First-principles data

Formula  Symmetry  Case  Method  Remark  Result
rock-salt CdSe  -  -  TPSS  doubtful  N(E) within ~0.2 eV of EF 0.125 states/eV per atom
L21 InPt₂Sc  -  -  PBEsol  -  N(E) within ~0.2 eV of EF 0.451 states/eV per atom; mean Fermi velocity ⟨vF⟩ 7.488 10⁵ m/s
Heusler GaNi₂Ti  #225  -  PBEsol  -  N(E) within ~0.2 eV of EF 0.828 states/eV per atom; mean Fermi velocity ⟨vF⟩ 2.900 10⁵ m/s; isotropic shear modulus μ (Hill approximation) 58.68 GPa; isotropic Young's modulus in the Voigt–Reuss–Hill (VRH) scheme 159.3 GPa; elastic constant C11 219.1 GPa; elastic constant C12 169.5 GPa
LaZn  #221  -  PBE  -  N(E) within ~0.2 eV of EF 1.001 states/eV per atom; mean Fermi velocity ⟨vF⟩ 4.414 10⁵ m/s
NaCl-type SbSc  -  -  PBEsol  -  N(E) within ~0.2 eV of EF 0.185 states/eV per atom; mean Fermi velocity ⟨vF⟩ 6.842 10⁵ m/s; ħω_p (directional average) 3.050 eV; orientationally averaged ρλ figure of merit 37.30 10⁻¹⁶ Ω m²
α-Sn  #227  -  LDA  -  N(E) within ~0.2 eV of EF 0.065 states/eV per atom
B2 RhAl  Pm-3m  -  PBE  -  N(E) within ~0.2 eV of EF 0.266 states/eV per atom; mean Fermi velocity ⟨vF⟩ 5.750 10⁵ m/s
CoCu₂Mo  #99  -  WC  -  N(E) within ~0.2 eV of EF 0.722 states/eV per atom; mean Fermi velocity ⟨vF⟩ 3.209 10⁵ m/s
Ag₂AuPd  #187  -  PBEsol  doubtful  N(E) within ~0.2 eV of EF 0.343 states/eV per atom; mean Fermi velocity ⟨vF⟩ 9.414 10⁵ m/s
CTiZr  #160  -  PBEsol  -  N(E) within ~0.2 eV of EF 0.528 states/eV per atom; mean Fermi velocity ⟨vF⟩ 3.305 10⁵ m/s; ħω_p (directional average) 3.557 eV; basal-plane Drude plasma energy ħω_p 3.854 eV; ωp ∥ c 2.872 eV; orientationally averaged ρλ figure of merit 14.93 10⁻¹⁶ Ω m²
cubic NZr  -  -2.25% biaxial strain in the (001) plane  WC  -  N(E) within ~0.2 eV of EF 0.311 states/eV per atom; mean Fermi velocity ⟨vF⟩ 10.63 10⁵ m/s; strain energy Es 26.01 meV per atom; average in-plane stress (tensile positive) -16.76 GPa
SbAl  Pmmn  -  PBE  doubtful: it relaxed to a cell whose proportions differ from the given one's by over 8%  N(E) within ~0.2 eV of EF 0.427 states/eV per atom; mean Fermi velocity ⟨vF⟩ 8.762 10⁵ m/s
IrRu  #123  on the lattice of NbIr  r2SCAN  -  N(E) within ~0.2 eV of EF 1.095 states/eV per atom; mean Fermi velocity ⟨vF⟩ 6.098 10⁵ m/s
Ag₂H  #164  -  r2SCAN  -  N(E) within ~0.2 eV of EF 0.121 states/eV per atom; ħω_p (directional average) 6.344 eV; basal-plane Drude plasma energy ħω_p 5.863 eV; ωp ∥ c 7.211 eV; orientationally averaged ρλ figure of merit 15.98 10⁻¹⁶ Ω m²; product of resistivity and electron mean free path in the ab plane 18.37 10⁻¹⁶ Ω m²
ordered PtGe₀.₅Si₀.₅  #123  on the lattice of Ru2GeSi  r2SCAN  -  N(E) within ~0.2 eV of EF 0.256 states/eV per atom; mean Fermi velocity ⟨vF⟩ 10.71 10⁵ m/s; ħω_p (directional average) 7.849 eV; basal-plane Drude plasma energy ħω_p 8.118 eV; ωp ∥ c 7.282 eV; orientationally averaged ρλ figure of merit 8.803 10⁻¹⁶ Ω m²
Pb₂Se₂TeZn  #139  -  PBEsol  -  N(E) within ~0.2 eV of EF 0.107 states/eV per atom; isotropic shear modulus μ (Hill approximation) 20.25 GPa; isotropic Young's modulus in the Voigt–Reuss–Hill (VRH) scheme 53.74 GPa; elastic constant C11 84.11 GPa; elastic constant C12 45.96 GPa; elastic constant C13 22.41 GPa